Simulation summary

Formula, Symmetry, System, Method, Remark, Result
amorphous oxide of Ga and Zn in the atomic ratio 2:1, -, "Ga atom (neighbours O at 1.84, 1.85, 1.89, 1.95 and 2.28 Å; nearest metal Ga at 2.90 Å; 2.37 Å from the defect) at interstitial H (charge +1; as a hydroxyl; nearest metals Ga at 2.4 Å, Zn at 2.5 Å, Zn at 2.5 Å, Ga at 2.7 Å and Ga at 2.8 Å)", LAK on r²SCAN geometries, "such values missed their lab check; a learned potential made the glass; the sign means little, as η is near 1", C_Q (e²qQ/h) of ⁷¹Ga -17.0 MHz; electric-field-gradient (EFG) asymmetry η 0.96
CH₃N(CH)CH₂* → CH₃N(CH)CH* + H* on Al/Ir-terminated IrAl(110), -, -, rev-vdW-DF2, this method missed its lab check, energy barrier for the surface reaction from the adsorbed initial state 0.89 eV
pristine am-Al₂O₃ surface, -, "surface O atom (bonded to H and 2 Al; level with the adsorbate-free surface's top heavy atom) beside reacted H2S (split into SH (on Al) and H (on O)), coverage 0.90 per nm²", r²SCAN+rVV10, "one small patch, and a learned potential made the glass; other products may be lower", bond length d(O-H) 0.96 Å; O-Al bond length (min) 1.83 Å; max. O-Al bond distance 1.89 Å
amorphous In-Ga-Zn oxide (In:Ga:Zn = 2:3:1), -, "O atom (bonded to 1 In and 2 Ga; 3.73 Å from the defect) at interstitial H (charge -1; as H on metal; nearest metals In at 1.8 Å, Ga at 1.8 Å, Zn at 2.8 Å, Ga at 3.0 Å and In at 3.1 Å)", LAK on r²SCAN geometries, such values missed their lab check; a learned potential made the glass; usually not the lowest form at this charge, ¹⁷O C_Q 4.81 MHz
W, Im3̄m, substitutional Sn, RPBE, the same calculation in PBEsol missed its lab check, "defect relaxation volume 4.0 Å^3; strain derivative of the formation energy under tensile biaxial strain in the (110) plane -86 meV/%; strain coefficient of the formation energy for uniaxial stress along [100], tension positive -33 meV/%"
Mg on Al's site in a stack of amorphous Al2O3 between Mo(110) electrodes with 6.2 more O per nm², -, "2.5 Å from the electrode's outer plane at interface 1, at a site bonded to 5 O, 8.9×10¹³ per cm²", PBEsol, one site in one model; only its sign was checked against measurements, change in the barrier to electrons at the gate electrode (positive when the effective work function goes up) 0.30 eV
amorphous InGaZnO4 with 6.9 OH per nm², -, "Cl atom (bonded to Hf; accepting an H bond from O; Cl-Hf 2.43 Å) of intact adsorbed HfCl4, coverage 0.86 per nm²", r²SCAN ΔSCF on r²SCAN+rVV10 geometries, "not checked against measurements; one small patch, and a learned potential made the glass; the surface is metastable, as it has a lower form; a bond of the surface opens", Cl 2p3/2 core-level shift with respect to Hf-bound Cl in gaseous HfCl₄ -3.71 eV; ΔBE_initial(Cl 2p3/2) vs. Cl bonded to Hf in HfCl₄(g) -2.64 eV; final-state component ΔE_final of the Cl 2p3/2 shift from Cl bonded to Hf in HfCl₄ gas -1.07 eV
densified amorphous SiO2, -, "one CO2 molecule, at one cell's bottleneck, in a ring of 9 Si and 9 O atoms, centred 1.87 Å from the nearest atom of the undisturbed glass, closest contact O to O 2.25 Å", rev-vdW-DF2 on r²SCAN+rVV10 geometries, not checked against measurements; the glass is a bond-switching model, "activation energy of permeability (peak of the lowest-barrier path across the glass, gas-phase reference) 2.66 eV; diffusion activation energy E_D (maximum along the most favourable pathway through the glass, measured from the most stable site) 2.25 eV"
gas-phase dissociation RhMe(CO) → RhMe + CO, -, -, B2GP-PLYP-D3(BJ)//ωB97X-D3(BJ), not checked against measurements; a ground state's spin is unsure, dissociation energy at 0 K 2.37 eV
a shorted capacitor of tetragonal (P4mm) PbTiO3 (001) between SrO-ended SrRuO3(001) electrodes, -, "17 cation planes thick, ending in TiO2, cubic perovskite SrRuO3 strained to fit the film, abrupt single-domain model, with Hf in place of all the outermost cations at its top interface", RPBE on r²SCAN+rVV10 geometries, "not checked against measurements; sensitive to spin; a band edge is near the Fermi level in r2SCAN+rVV10, so carriers may spill into the film; carriers spilled into the film in r2SCAN+rVV10, so barriers and fields reflect a pinned band edge, not the interface", difference in average electron barrier height of the two interfaces (polarization up minus down) 0.44 eV
Zn/Ta co-doped rocksalt AlN with 33.3% Zn and 16.7% Ta on the cation sites, -, "stress-free, one quasi-random Al24Zn16Ta8N48 cell", PBEsol, not checked against measurements, a lattice parameter 4.220 Å
elementary step CH₃C(C)OH* + * → CH₃C(C)O* + H* on Ir(111), -, -, harmonic transition-state theory on rev-vdW-DF2, this method missed its lab check on barriers, "log10 of the forward rate constant in s⁻¹ at 200 °C 10.3; log10 of the forward rate constant in s⁻¹ at 300 °C 10.9; log10 of the forward rate constant in s⁻¹ at 400 °C 11.3; 300 °C reverse rate constant per site at unit coverages, log10(k/s⁻¹) 10.7"
the reaction chain-C6* → CCCC* + C2* on Ni/Si-terminated NiSi(111), -, chain-C6: a chain of bare carbon atoms, rev-vdW-DF2, not checked against measurements; the surface itself rearranges, ΔE of reaction with adsorbates at infinite separation -0.39 eV
RuH₂* + H* → RuH* + H₂* on Al-terminated RuAl(100), -, -, harmonic transition-state theory on RPBE//rev-vdW-DF2, "a stray imaginary mode, so a lower structure may lie near; a lower minimum lies just before the saddle; no saddle was found on the path", "log10 of the forward rate coefficient in s⁻¹ per surface site at 200 °C, for unit coverages of the reactants 5.0; log10 of the forward rate coefficient in s⁻¹ per surface site at 300 °C, for unit coverages of the reactants 7.2; log10 of the forward rate coefficient in s⁻¹ per surface site at 400 °C, for unit coverages of the reactants 8.8"
a free-standing (001) film of 6 cation layers cut from polar orthorhombic (Pca21) ZrO2, -, "polar axis c, at +1.5% biaxial strain, with 1 × (OH⁻ added on the positive face and H⁺ added on the negative face) per 27 Å² cell", LDA on r²SCAN+rVV10 geometries, not checked against measurements, "γ_surf (mean of both faces, relative to the equally strained crystal and free H2O at 0 K) 1.2 J m⁻²; energy relative to the bulk monoclinic (P21/c) phase without strain and free H2O at 0 K 440.1 meV per cation; ΔE_bulk of the parent crystal at the same strain vs. the strain-free m-phase (P21/c) 87.1 meV per cation"
substitutional Zr at the Mo site 3.1 Å below the Si-terminated (112) surface of tetragonal MoSi₂, -, -, rev-vdW-DF2, -, h_Zr above the clean-surface top atomic plane -2.86 Å; Zr off-centering distance 0.21 Å; shortest Zr–Si distance 2.69 Å; shortest Zr–Mo distance 3.08 Å; Bader charge on Zr 1.18 e; maximum relaxation distance of any host atom 0.57 Å
the Al vacancy on Al/Sc-terminated C15 Al2Sc(110), -, "ideal cut, lowest-energy termination", PBEsol + transition-state theory with r²SCAN vibrations, the same calculation in r2SCAN missed its lab check on pure metals' adatoms; its lowest form is Al vacancy plus Al on Sc's site plus Sc on Al's site; this ideal face wouldn't be stable in equilibrium, "log10 of the defect diffusivity perpendicular to [1̄10] in cm²/s at 300 °C -19.3; log10 of the surface diffusion coefficient for mass transport times layer thickness, δD_s in cm³/s, at 100 °C across [1̄10] for the stoichiometric crystal -48.2; log10 of the surface diffusion coefficient for mass transport times layer thickness, δD_s in cm³/s, at 300 °C across [1̄10] for the stoichiometric crystal -34.1; log10 of the surface diffusion coefficient for mass transport times layer thickness, δD_s in cm³/s, at 400 °C across [1̄10] for the stoichiometric crystal -30.1"
gas-phase reaction Sn(tBu)4 → SnH(tBu)3 + Me2C=CH2, -, -, PBE0-D3(BJ), -, size of the imaginary frequency along the reaction coordinate at the transition state 1112 cm^-1; internuclear distance of the partially broken C-H bond in the activated complex 1.607 Å; internuclear distance of the partially broken Sn-C bond in the activated complex 2.715 Å; forming Sn-H bond length in the transition state 1.903 Å
stack of SiO2 on Si(001) under 1.5% biaxial compression, -, interface 1, HSE06, one small model of the interface; this method missed its lab check, "valence band discontinuity, E_v(Si) − E_v(amorphous SiO₂) 3.54 eV; CB offset for electrons in silicon at the barrier of amorphous SiO₂, E_C(a-SiO₂) − E_C(Si) 2.98 eV"
SiH₂Cl₂ precursor or reactant on an unpassivated β-Si₃N₄(0001) surface, -, "coverage 0.67 per nm², reacted: split into SiH2Cl (on N and Si) and Cl (on Si), 1 Si-Cl bond opened", rev-vdW-DF2//r²SCAN+rVV10, "not checked against measurements; the surface is metastable, as it has a lower form; other products may be lower", adsorption energy of the reacted state relative to the gas-phase molecule (negative if exothermic) -3.69 eV
CNH2 adsorbed on Mo/N-terminated β-Mo2N(001), -, -, optB88-vdW//rev-vdW-DF2, the same calculation in rev-vdW-DF2 missed its lab check, "formation energy taking CH₄(g), NH₃(g) and H₂(g) as reference states 0.45 eV"
polar orthorhombic (Pca21) Hf0.5Zr0.5O2 with Ge on 3.12% of the cation sites, -, "stress-free, one quasi-random Zr16Hf15GeO64 cell, uniform polarization reversal with the polar and spacer layers swapping roles", HSE06 on r²SCAN+rVV10 geometries, another path to the same state is lower, calculated band gap (at the transition state) 5.8 eV
polar orthorhombic (Pca21) ZrO2 with Zn on 3.12% of the cation sites and compensating vacancies on 1.56% of the O sites, -, "(001) film at -2% biaxial strain, one quasi-random Zr31ZnO63 cell, single domain, axis 1 the long one and 3 along the polarization as counted from fluorite", LDA, not checked against measurements; functionals disagree widely, piezoelectric tensor element e33 -1.15 C/m²
HfPtAl, P6̄2c, r2SCAN structure, r²SCAN with spin–orbit coupling, -, "ballistic-limit conductance per cross-sectional area, current crossing the (0001) plane 0.283 ×10¹⁵ S/m²; ballistic-limit conductance per cross-sectional area, current crossing the (101̄0) plane 0.138 ×10¹⁵ S/m²; ballistic-limit conductance per cross-sectional area, current crossing the (112̄0) plane 0.139 ×10¹⁵ S/m²; ballistic-limit conductance per cross-sectional area, current crossing the (101̄1) plane 0.220 ×10¹⁵ S/m²"